First-principles data

V_O near the SiO2/Al0.25Ga0.75N interface on the polar faces of Al0.25Ga0.75N, 1.1 Å into the amorphous SiO2 from interface 2, the N face, (000-1), of Al0.25Ga0.75N against SiO2, total charge 0, reaction: Si-Si + H2 → Si-H + H-Si | RPBE (remark: one path at one site in one model; not checked against measurements) | energy of the initial state relative to the neutral site alone and H2 in the gas: 0.23 eV | energy of the transition state relative to the neutral site alone and H2 in the gas: 2.72 eV | energy of the final state relative to the neutral site alone and H2 in the gas: 1.15 eV
regular Sn-O bond near the interface of amorphous SiO2 on rutile SnO2(101), 0.8 Å into the rutile SnO2 from interface 1, total charge 0, reaction: Sn-O + H2 → Sn-H + H-O | r2SCAN+rVV10 (remark: one path at one site in one model; the bonds that change differ from those named; not checked against measurements) | energy of the initial state relative to the neutral site alone and H2 in the gas: 1.79 eV | energy of the transition state relative to the neutral site alone and H2 in the gas: 2.49 eV | energy of the final state relative to the neutral site alone and H2 in the gas: 0.95 eV
a-HfO2/a-In3GaZn2O8 interface with a nearby oxygen vacancy, 2.0 Å into the amorphous In3GaZn2O8 from interface 2, total charge 0, reaction: the O vacancy + H2 → 2 H on its cations | r2SCAN+rVV10 (remark: one path at one site in one model; only one step of a longer route, starting from an intermediate; not checked against measurements) | energy of the initial state relative to the neutral site alone and H2 in the gas: 0.67 eV | energy of the transition state relative to the neutral site alone and H2 in the gas: 1.29 eV
a-HfO2/a-SiO2 interface with a nearby oxygen vacancy, 1.3 Å into the amorphous HfO2 from interface 2, total charge 0, reaction: the O vacancy + H2 → 2 H on its cations | RPBE (remark: one path at one site in one model; not checked against measurements) | energy of the initial state relative to the neutral site alone and H2 in the gas: 1.73 eV | energy of the transition state relative to the neutral site alone and H2 in the gas: 1.87 eV | energy of the final state relative to the neutral site alone and H2 in the gas: -0.15 eV
V_O defect in the vicinity of the interface between Al2O3 and the In-terminated (001) surface of InAs, 0.4 Å into the amorphous Al2O3 from interface 1, the upper cation-terminated (001) face of InAs against Al2O3, total charge 0, reaction: the O vacancy + H2 → 2 H on its cations | RPBE (remark: one path at one site in one model; the H2 is bound to the site; an end point may not be fully relaxed; may include a change elsewhere in the stack; the path dips below its start; the reactants have a lower arrangement; not checked against measurements) | energy of the initial state relative to the neutral site alone and H2 in the gas: 0.92 eV
O vacancy in the interfacial region of orthorhombic Hf0.5Zr0.5O2(100) on amorphous Al2O3, 1.3 Å into the amorphous Al2O3 from interface 1, total charge 0, reaction: the O vacancy + H2 → 2 H on its cations | r2SCAN (remark: one path at one site in one model; the H2 is bound to the site; the reactants have a lower arrangement; not checked against measurements) | energy of the initial state relative to the neutral site alone and H2 in the gas: 1.44 eV
V_O defect in the vicinity of the interface between Al2O3 and the As-terminated (001) surface of In0.5Ga0.5As, 1.8 Å into the amorphous Al2O3 from interface 1, the upper As-terminated (001) face of In0.5Ga0.5As against Al2O3, total charge 0, reaction: the O vacancy + H2 → 2 H on its cations | RPBE (remark: one path at one site in one model; not checked against measurements) | energy of the initial state relative to the neutral site alone and H2 in the gas: 1.08 eV | energy of the transition state relative to the neutral site alone and H2 in the gas: 1.25 eV | energy of the final state relative to the neutral site alone and H2 in the gas: -0.50 eV
non-defective Hf-O bond near the HfSiO4-on-Si(001) interface, 1.4 Å into the amorphous HfSiO4 from interface 1, the upper (001) face of Si against HfSiO4, total charge 0, reaction: Hf-O + H2 → Hf-H + H-O | r2SCAN+rVV10 (remark: one path at one site in one model; not checked against measurements) | energy of the initial state relative to the neutral site alone and H2 in the gas: 0.10 eV | energy of the transition state relative to the neutral site alone and H2 in the gas: 2.66 eV | energy of the final state relative to the neutral site alone and H2 in the gas: 2.42 eV
an O vacancy near the interface of SiO2 on the polar faces of 4H-SiC, 5.6 Å into the amorphous SiO2 from interface 2, the C face, (000-1), of 4H-SiC against SiO2, total charge 0, reaction: Si-Si + H2 → Si-H + H-Si | HSE06 (remark: one path at one site in one model; not checked against measurements) | energy of the initial state relative to the neutral site alone and H2 in the gas: 0.06 eV | energy of the transition state relative to the neutral site alone and H2 in the gas: 2.54 eV | energy of the final state relative to the neutral site alone and H2 in the gas: -0.40 eV